C_O with added H near the a-HfO$_{2}$/a-InGa$_{3}$Zn$_{2}$O$_{8}$ interface, 6.8 Å from interface 2 on the amorphous InGa$_{3}$Zn$_{2}$O$_{8}$ side
functional: TASK
remark: one site in one model; the glass itself may hold the carrier; the passivant doesn't stay bonded at the defect; includes a wider rearrangement of the stack; an unsure charge correction; the same calculation in HSE06 missed its lab check
(+7/-1) charge transition level above the a-InGa$_{3}$Zn$_{2}$O$_{8}$ VBM: 1.89 eV

interstitial O near the interface of amorphous Al2O3 on amorphous InGa3Zn2O8, 0.2 Å into the amorphous InGa3Zn2O8 from interface 1, bonded to 1 O at charge +2, bonded to 2 Ga + 2 Zn at charge -2
functional: r2SCAN
remark: one site in one model; the glass itself may hold the carrier; includes a wider rearrangement of the stack; the same calculation in HSE06 missed its lab check
(+2/+1) charge transition level above the a-InGa$_{3}$Zn$_{2}$O$_{8}$ VBM: 0.28 eV